Calculated properties

## trigonal ordered WS0.5SeTe0.5 (space group P3m1), P incorporated on the Se sublattice (P_Se) (site 2 of 2), 12.5% P
r²SCAN+D3(BJ) results
theoretical E_gap (HOMO-LUMO): 0.000 eV

## InGaN2 (space group P3m1), neutral In vacancy (site 2 of 2), 32-atom cell
PBE results
remark: doubtful: the moment doesn't fit the electron count, so bands are partly filled on this k-mesh
theoretical E_gap (HOMO-LUMO): 0.000 eV

## graphite (C) (space group P63/mmc)
HSEsol results
theoretical E_gap (HOMO-LUMO): 0.000 eV

## trigonal ordered MoS1.5Te0.5 (space group P3m1), neutral Mo-on-Te antisite defect (Mo_Te), 24-atom cell
r²SCAN+rVV10 results
theoretical E_gap (HOMO-LUMO): 0.000 eV

## trigonal Ge (space group P-3m1), Sb at a substitutional site (Sb_Ge), 1 in 36
PW91 results
theoretical E_gap (HOMO-LUMO): 0.000 eV

## trigonal GeBi2Sb2Te7 (space group P3m1), Zr incorporated on the Bi sublattice (Zr_Bi) (site 1 of 2), 25% Zr
PBEsol results
theoretical E_gap (HOMO-LUMO): 0.000 eV

## hexagonal ordered W0.5Mo0.5SSe (space group P-6m2), N incorporated on the S sublattice (N_S), 1 in 8
optB88-vdW results
theoretical E_gap (HOMO-LUMO): 0.000 eV

## tetragonal KLiTe (potassium lithium telluride) (space group P4/nmm), Ni incorporated on the Li sublattice (Ni_Li), under +1.5% of biaxial strain in the (001) plane, 1 in 8
HSE06 results
theoretical E_gap (HOMO-LUMO): 2.459 eV
net spin magnetic moment per cell: 1 Bohr magnetons
maximum local spin moment: 0.933 Bohr magnetons

## monoclinic LiNbO3 (lithium niobium oxide) (space group C2/m), Co incorporated on the Li sublattice (Co_Li), 1 in 6
HSE06 results
theoretical E_gap (HOMO-LUMO): 1.308 eV
net spin magnetic moment per cell: 2 Bohr magnetons
maximum local spin moment: 2.216 Bohr magnetons

## monoclinic ordered InAs0.75Sb0.25 (space group Cm), neutral Sb-on-As antisite defect (Sb_As) (site 2 of 4), 32-atom cell
r2SCAN results
theoretical E_gap (HOMO-LUMO): 0.000 eV

## rhombohedral ordered Sc0.5Al0.5N (space group R-3m), neutral N interstitial (N_i), 32-atom cell
PBE results
theoretical E_gap (HOMO-LUMO): 0.000 eV

## sperrylite (PtAs2)
PBE results
theoretical E_gap (HOMO-LUMO): 0.111 eV

## Co3Sn2S2 (space group R-3m), Sb substituting for Sn (8-fold site), 12.5% Sb
r2SCAN results
theoretical E_gap (HOMO-LUMO): 0.000 eV

## orthorhombic ordered Si0.5Ge0.5 (space group Pmma), neutral missing Si atom (v_Si), 32-atom cell
PBEsol results
theoretical E_gap (HOMO-LUMO): 0.000 eV

## α-quartz GeO2, N incorporated on the O sublattice (N_O), 5.56% N
HSE06@PBE results
theoretical E_gap (HOMO-LUMO): 3.215 eV
net spin magnetic moment per cell: 1 Bohr magnetons
maximum local spin moment: 0.308 Bohr magnetons

## orthorhombic ordered Mg0.25Zn0.75O (space group Pmm2), N incorporated on the O sublattice (N_O) (next to 2 Mg and 2 Zn), 12.5% N
PBEsol results
theoretical E_gap (HOMO-LUMO): 0.000 eV

## ZrSnS2Se2 (space group P3m1), Nb substituting for Sn, 1 in 4
optB88-vdW results
theoretical E_gap (HOMO-LUMO): 0.000 eV

## rhombohedral CdZnAsCl (space group R3m), neutral Cd-on-Zn antisite defect (Cd_Zn), 28-atom cell
LDA results
theoretical E_gap (HOMO-LUMO): 0.000 eV

## GeSb2Se2Te2 (space group R3m), neutral Te interstitial, 28-atom cell
PBE results
theoretical E_gap (HOMO-LUMO): 0.038 eV

## SrAgAs (space group P63/mmc), Mg substituting for Ag, 1 in 8
PBE results
theoretical E_gap (HOMO-LUMO): 0.000 eV

## rhombohedral Li2CdMn3O8 (lithium cadmium manganese oxide) (space group R-3m), neutral Mn interstitial (Mn_i), 28-atom cell
PBE0 results
theoretical E_gap (HOMO-LUMO): 2.130 eV
net spin magnetic moment per cell: 25 Bohr magnetons
maximum local spin moment: 4.195 Bohr magnetons

## B20 RhSi, As incorporated on the Si sublattice (As_Si), 1 in 16
r2SCAN results
theoretical E_gap (HOMO-LUMO): 0.000 eV

## trigonal ordered MoS0.5Te1.5 (space group P3m1), neutral missing Te atom (v_Te) (site 1 of 3), 24-atom cell
rVV10 results
theoretical E_gap (HOMO-LUMO): 0.111 eV

## Sn2Ge5Si (space group P3m1), Sb substituting for Sn (next to 1 Ge and 3 Si), 1 in 8
PBE results
theoretical E_gap (HOMO-LUMO): 0.000 eV

## hexagonal ordered GaTe0.5Se0.5 (space group P63mc), neutral missing Se atom (v_Se), 32-atom cell
rev-vdW-DF2 results
theoretical E_gap (HOMO-LUMO): 0.084 eV

## Si5Ge4Sn (space group Imm2), Ga substituting for Si (site 3 of 5), 10% Ga
PBE results
theoretical E_gap (HOMO-LUMO): 0.000 eV

## hexagonal Na6SbBi (space group P-6m2), neutral Na interstitial (Na_i), 24-atom cell
PBE+D4 results
theoretical E_gap (HOMO-LUMO): 0.000 eV

## rhombohedral PbSnSeTe (space group R3m), neutral missing Te atom (v_Te), 28-atom cell
PBEsol results
theoretical E_gap (HOMO-LUMO): 0.000 eV

## trigonal ordered W0.5Mo0.5STe (space group P3m1), neutral Mo-on-W antisite defect (Mo_W), 24-atom cell
LDA results
theoretical E_gap (HOMO-LUMO): 0.099 eV

## orthorhombic Ta2O5 (tantalum oxide) (space group Pbam), Ti incorporated on the Ta sublattice (Ti_Ta), 1 in 8
PBEsol results
theoretical E_gap (HOMO-LUMO): 0.000 eV

## 24R-SiC, B incorporated on the C sublattice (B_C) (site 5 of 8), 12.5% B
r2SCAN results
theoretical E_gap (HOMO-LUMO): 0.000 eV

## hexagonal WCrSe4 (tungsten chromium selenide) (space group P-6m2), neutral missing Se atom (v_Se) (next to 3 Cr), 24-atom cell
PBE results
theoretical E_gap (HOMO-LUMO): 0.000 eV